Computed values

Compound; System; Functional; Remark; Result
a Si dangling bond (backed by three C) near the interface of Al2O3 on 4H-SiC(0001); 0.9 Å into the 4H-SiC from interface 1, the Si face, (0001), of 4H-SiC against Al2O3, total charge +1, reaction: among the atoms of Si-H + H in a bond of the channel, a step that breaks C-H, Si-H and Al-O and forms O-H; HSE06; "one path at one site in one model; a more direct path may be much lower; an end point may not be fully relaxed; more than one step, with one saddle converged; not checked against measurements"; E_a (forward) 0.10 eV
dangling bond on a Ga atom back-bonded to two As and one O, near the interface between Al2O3 and GaAs(001) terminated by Ga; 0.5 Å into the GaAs from interface 2, the lower cation-terminated (001) face of GaAs against Al2O3, total charge +1, reaction: Ga-H + H on an anion → bare Ga + H2; HSE06; "one path at one site in one model; not checked against measurements"; "E_a (forward) 0.89 eV; energy of the transition state relative to the final state 0.29 eV; reaction energy 0.60 eV"
•Si≡(Ge,O,Si) dangling bond near the interface of the HfO2/SiO2/Si0.75Ge0.25(001) stack with the Si0.75Ge0.25 strained to Si; 0.6 Å into the Si0.75Ge0.25 from interface 1, the upper (001) face of Si0.75Ge0.25 against SiO2, total charge 0, reaction: Si• + HF → Si-F + H; RPBE; "one path at one site in one model; the released atom ends up bonded, not free; the reactants have a lower arrangement; not checked against measurements"; "E_a (forward) 0.83 eV; reaction energy -0.71 eV"
SiO2/Si0.75Ge0.25(001) interface with the Si0.75Ge0.25 strained to Si; Si dangling bond (backed by two Si and one Ge, a centre of the Pb family) near the interface, 0.9 Å into the Si0.75Ge0.25 from interface 1, total charge 0, reaction: Si• + H2 → Si-H + H; r2SCAN+rVV10; "one path at one site in one model; the released atom ends up bonded, not free; the same calculation in HSE06 missed its lab check"; E_a (forward) 1.13 eV
regular Hf-O bond near the interface of HfO2 on Si(001); 1.7 Å into the amorphous HfO2 from interface 1, the upper (001) face of Si against HfO2, total charge 0, reaction: among the atoms of Hf-O + H2, a step that breaks Si-O and H-H and forms Si-H, O-Hf and O-H; HSE06; "one path at one site in one model; a more direct path may be much lower; an end point may not be fully relaxed; more than one step, with one saddle converged; the path dips below its start; not checked against measurements"; E_a (forward) 2.27 eV
Si dangling bond back-bonded to two N and one O near the Si4O5N2/Si(001) interface; 1.9 Å into the amorphous Si4O5N2 from interface 1, total charge 0, reaction: Si-H + HCl → Si-Cl + H2; HISS; "one path at one site in one model; not checked against measurements"; "E_a (forward) 2.04 eV; energy of the transition state relative to the final state 2.27 eV; reaction energy -0.24 eV"
vacant O site near the boundary between non-crystalline Al2O3 and non-crystalline In3GaZn2O8; 6.6 Å into the amorphous In3GaZn2O8 from interface 2, total charge +2, reaction: H in the O vacancy + H on a nearby anion → the vacancy + H2; r2SCAN; "one path at one site in one model; not checked against measurements"; "E_a (forward) 1.32 eV; energy of the transition state relative to the final state 0.17 eV; reaction energy 1.15 eV"
•Si≡O3 defect near the interface of SiO2 on Si-strained Si0.5Ge0.5(001); 3.6 Å into the amorphous SiO2 from interface 2, total charge 0, reaction: Si• + H2O → Si-OH + H; LC-ωPBE; "one path at one site in one model; an end point may not be fully relaxed; more than one step, with one saddle converged; the path dips below its start; not checked against measurements"; E_a (forward) 0.70 eV